With r2SCAN+rVV10, we obtain for the reaction O-H* + TiCl4 → O-TiCl3* + HCl (first ligand exchange) on hydroxylated α-Al2O3(1-102) surface with 4.1 nm⁻² terminal and 4.1 nm⁻² bridging OH (in-plane supercell area of 1.22 nm²) (remark: not checked against measurements; other bonds change too) a reaction energy (from the separated reactants to the separated products) of -1.73 eV.

Calculations on the reaction Al-O + H2S → Al-SH + H-O of one molecule with one Al-O bond in non-crystalline LaAlO3 (single site picked for low TS energy, d(Al–O) = 1.73 Å, attacked Al coordination 4 O, leaving O coordination 2 Al + 1 La, angles to the bond at that O = 114°, 138°) with rev-vdW-DF2 on r2SCAN+rVV10 geometries (remark: the same calculation in r2SCAN+rVV10 missed its lab check on reaction energies; a learned potential made the glass; other bonds change too; the search is unsure in glasses with a metal; the attacked bond doesn't fully break; includes a lasting rearrangement of the glass) yield a reaction energy (from the free gas and the empty glass, negative if favourable) of 0.32 eV.

With RPBE//rev-vdW-DF2, we obtain for the reaction AlH(CH3)2* → Al(CH3)2* + H* on Al-terminated RuAl(100) precovered with 2.5 acac per nm² (1.61 nm² cell, acac: acetylacetonate) (remark: this method puts whole depositions too far uphill) a reaction energy (each species adsorbed separately) of 0.48 eV.

Calculations on H transfer from adsorbed HCOOH to adsorbed acac, giving Hacac* + HCOO*, on Pt(111) (Hacac: acetylacetone (enol), acac: acetylacetonate) with r2SCAN+rVV10//rev-vdW-DF2 (remark: not checked against measurements) yield a reaction energy (each species adsorbed separately) of -0.48 eV.

With RPBE//rev-vdW-DF2, we obtain for HCOOH* → COOH* + H* on Mo(321) precovered with 6.3 Br/nm² (in-plane cell area 1.11 nm²) (remark: not checked against measurements) a reaction energy (each species adsorbed separately) of -0.73 eV.

With rev-vdW-DF2, we obtain for SiH2I* → SiH2* + I* on Si-terminated HfSi(210) (b < c < a) (remark: not checked against measurements) a reaction energy (each species adsorbed separately) of -0.23 eV.

Calculations on the reaction Sc(acac)2* → Sc(CH3C(O)CHC(CH2)O)(acac)* + H* on Sc/Si-terminated ScSi(010) (axes c < a < b) (acac: acetylacetonate) with optB88-vdW//rev-vdW-DF2 (remark: this method puts whole depositions too far uphill) yield a reaction energy (each species adsorbed separately) of -0.43 eV.

With r2SCAN+rVV10//rev-vdW-DF2, we obtain for the reaction CH3* → CH2* + H* on Al-terminated Ni2Al3(10-11) (remark: not checked against measurements) a reaction energy (each species adsorbed separately) of 0.00 eV.